formula	space group	method	remark	formation enthalpy [eV per atom]
In3GaAs4	Amm2, #38	r²SCAN+D3(BJ)-ATM	-	-0.37
Mg3MoAs4	Pmn2_1, #31	PET-OMAD-S (machine-learned potential)	-	-0.11
CdSb2	I4_122, #98	DFT-HSE06	doubtful: it includes the strain energy of another functional's geometry	-0.06
Cu5AuIn2	I4/mmm	r²SCAN+SOC	-	-0.01
LaNiAl3	I-4m2, #119	rMS-RPBEl	-	-0.43
BeAg2GeO4	I-4, #82	MACE-MPA-0 (machine-learned potential)	-	-1.45
Hf2CSb	P6_3/mmc, #194	LAK	-	-0.73
CeCuOS	P4/nmm, #129	DFT-PBEsol	-	-1.98
Sr6STeSe4	C2/m, #12	PET-MAD-S 1.6 (machine-learned potential)	-	-2.35
Hg3Cd2Se5	R3m, #160	DFT-r2SCAN	-	-0.46
Mo3Ag	P2/m, #10	r²SCAN+SOC	doubtful: it includes the strain energy of another functional's geometry	0.40
WVSi4	P4/nmm, #129	DFT-r2SCAN	-	-0.36